Hf$_{12}$IrO$_{32}$Sn$_3$ (C2)
functional: r²SCAN
crystal density: 9.15 g cm⁻³
energy above the convex hull of competing phases: 59 meV per atom
cohesive energy: 7.04 eV per atom

Ir2Ac4NCl (R-3m), spin polarization neglected
functional: r²SCAN+D4
V/N: 27.4 Å^3/atom

(100)-oriented BHfRh$_3$ surface (Pm-3m)
functional: r²SCAN
E$_{vac}$ − E$_F$: 4.11 eV

GeHf$_3$O$_8$ (I-42m)
functional: r²SCAN
separation between the STH level and the top of the valence band: 1.52 eV
self-trapping energy E$_{ST}$ of a hole: 0.486 eV

CdGa$_4$Sb$_4$Se (R3m)
functional: r²SCAN+rVV10
modulus of elasticity in shear: 30 GPa
elastic modulus: 76 GPa

oP10-chromium tetraboride
functional: r²SCAN
modulus of elasticity in shear: 280 GPa
elastic modulus: 632 GPa

LiZnSb (F-43m)
functional: r²SCAN
calculated energy gap: 1.23 eV

ZnGa9As9S (R3m)
functional: HSE06
calculated energy gap: 1.23 eV

(11-20)-oriented Ca$_2$RhZn$_3$ surface (R-3m)
functional: r²SCAN
surface energy σ: 0.93 J m-2

ScGeTe3 (P21/m)
functional: r²SCAN+rVV10
lowest energy change on exchanging the positions of two dissimilar atoms: 0.02 eV

pyrochlore lanthanum stannate
functional: a fit to the RPA's screening (on r²SCAN's bands)
inverse screening length: 1.42 Å⁻¹

RuSbTa (F-43m)
functional: r²SCAN+rVV10
crystal density: 11.61 g cm⁻³
energy above the convex hull of competing phases: -118 meV per atom
cohesive energy: 6.40 eV per atom

Ni2Co3O8 (C2/m), (001) surface
functional: r²SCAN
surface energy σ: 0.97 J m-2

Al$_3$BC (P6$_3$cm)
functional: HSEsol
E$_f$: -0.17 eV per atom

Y12In11GaS36 (Pm)
functional: HSE06+D3
calculated energy gap: 2.99 eV

PtSi$_3$Sr (I4mm)
functional: r²SCAN
V/N: 18.5 Å^3/atom

(111)-oriented Ga$_5$Ti$_2$ surface (P4/mbm)
functional: r²SCAN
surface energy σ: 1.53 J m-2

Y7BiMn8Te8O48 (P-1)
functional: r²SCAN+U
E$_f$: -2.19 eV per atom

Ca$_3$MoO$_6$ (R3)
functional: r²SCAN
modulus of elasticity in shear: 55 GPa
elastic modulus: 142 GPa

(100)-oriented Al$_{16}$Hf$_6$Ir$_7$ surface (Fm-3m)
functional: r²SCAN
surface energy σ: 2.08 J m-2

(0001)-oriented GeSiTa surface (P3$_2$12)
functional: r²SCAN
surface energy σ: 2.15 J m-2

(20-1)-oriented I$_2$Se$_2$V surface (C2/m)
functional: r²SCAN+rVV10
remark: perhaps lowered by a distortion
surface energy σ: 0.26 J m-2

IrMnSi (Pnma)
functional: r²SCAN
rms electron velocity at the Fermi level: 1.93 10⁵ m/s
plasma frequency ω$_p$ along a: 0.53 eV
plasma frequency along the b axis: 0.50 eV
plasma energy along the c direction: 0.47 eV

perovskite bismuth indate (Pna2$_1$)
functional: HSE06 with spin-orbit coupling where it matters, over all directions
effective mass of electrons: 1.93 m_e